DFT results

With PBEsol, we obtain for the band of the O-H stretch of OH bonded to Si (the lower in wavenumber of 2 such; one mode per cell) at the reacting site after the step Zn-O-H* + HfCl4 → Zn-O-HfCl3* + HCl (earlier: ZnMe2 binds at O-H and loses Me as CH4, then H2O replaces the grafted group's Me with OH, releasing CH4) on α-cristobalite SiO2(101) with 4.9 single silanols per nm² (1.6 nm² cell) (remark: not checked against measurements; the product may have lower forms) an infrared intensity (per cell, field normal to the surface) of 89 km/mol.

Calculations on the band of the O-C stretch of CH3 bonded to O (mixed with the symmetric Hf-O stretch of O bonded to C and Hf; the higher in wavenumber of 2 such; one mode per cell) at the reacting site after the step Si-H* + Hf(OMe)4 → Si-Hf(OMe)3* + MeOH on dimerized Si(100) slab (2×1 reconstruction, one terminal H per dimer atom) (cell covering 1.2 square nanometres) with r2SCAN+rVV10 (remark: not checked against measurements; the product may have lower forms) yield an infrared intensity (per cell, field normal to the surface) of 100 km/mol.

With r2SCAN+rVV10, we obtain for the band of the N-H stretch of NH bonded to two Si (one mode per cell) at the reacting site before the step N-HfCl(NH2)2* + NH3 → N-Hf(NH2)3* + HCl (earlier: HfCl4 binds at N-H and loses Cl as HCl, then NH3 replaces the grafted group's Cl with NH2, releasing HCl (twice)) on (0001) face of beta-Si3N4 carrying 6.0 NH2 sites and 6.0 NH sites per nm² (cell covering 1.5 square nanometres) (remark: not checked against measurements) an infrared intensity (per cell, field normal to the surface) of 20 km/mol.

With rev-vdW-DF2, we obtain for the band of the torsion of OH bonded to Mo (mixed with the bend of OH bonded to Mo; one mode per cell) at the reacting site after the step O-MoO2Cl* + H2O → O-MoO2(OH)* + HCl (earlier: MoO2Cl2 binds at O-H and loses Cl as HCl) on a-InGaZnO4 surface at a coverage of 6.9 OH/nm² (cell covering 1.2 square nanometres) (remark: not checked against measurements; one small patch, and a learned potential made the glass; the product may have lower forms) an infrared intensity (per cell, field normal to the surface) of 25 km/mol.